Calculated properties

compound	symmetry	system	method	remark	result
monoclinic CsTaAs2O8	C2/m	ε_biax = -1% in the (010) plane	PBEsol	-	strain energy per atom 0.734 meV atom⁻¹; direction-averaged in-plane stress σ_ip (positive for tension) -0.386 GPa
Nb4W2AgCu	R-3m	-	HSE06	-	mean atomic volume 17 A^3/atom
monoclinic Cd8S5SeTe2	P2/m	-	MACE-MPA-0 (machine-learned potential)	-	Hill shear modulus 23.66 GPa; Young's modulus (Voigt–Reuss–Hill average) 62.37 GPa; Poisson's ratio ν_H in the Hill approximation 0.318; polycrystalline longitudinal elastic wave velocity v_l 3.768 km/s; polycrystalline shear wave velocity 1.945 km/s; θ_D from elastic constants 227.5 K
α′-Ga2S3	Cc	shear strain of +1.12% between the [001] and [010] directions	GLLB-SC	-	average electron effective mass 0.30 m_0
monoclinic AgSeO2F	P21/m	keeping the NaSeO2F lattice	PBEsol	doubtful	hole eff. mass (directional harmonic avg.) 4.454 m_0
Ba2IrO4	I4/mmm	+1.6% biaxial strain in the (100) plane	OFR2	-	density of states N(E) averaged over approximately E_F ± 0.2 eV 0.537 states/eV per atom
monoclinic Mg3CdZn2Se6	Cm	-	r2SCAN	-	mean atomic volume 25 A^3/atom
CO2 phase III	-	pressurized to 4 GPa	BEEF-vdW	-	average electron effective mass 0.77 m_0
Cd3Zn2Se3TeS	Cm	-	r2SCAN	-	hole eff. mass (directional harmonic avg.) 0.524 m_0
monoclinic Pb3Zn4S7	Cm	-	PBEsol	-	mean atomic volume 24 A^3/atom
beta-TeO2	Pbca	-3% biaxial strain in the (001) plane	r2SCAN+D3(BJ)	-	hole eff. mass (directional harmonic avg.) 0.814 m_0; strain energy per atom 7.962 meV atom⁻¹; direction-averaged in-plane stress σ_ip (positive for tension) -2.730 GPa
monoclinic Co3Fe2RuO8	Cm	-	r2SCAN	-	magnetic moment 0.1 μB per atom
tetragonal TiMoN	I41md	+2% [110] uniaxial strain	r2SCAN	-	mean lateral strain ε_lat -0.670 %
LaTaN2O	Fmmm	started as Fmmm	MACE-MPA-0 (machine-learned potential)	-	mean atomic volume 13 A^3/atom
tetragonal Nb8Mn	I4/mmm	-	PBEsol	-	mean atomic volume 17 A^3/atom
trigonal Ti3Nb3CN5	P3m1	-	HSE06	doubtful: it includes the strain energy of another functional's geometry	formation enthalpy -1.4 eV per atom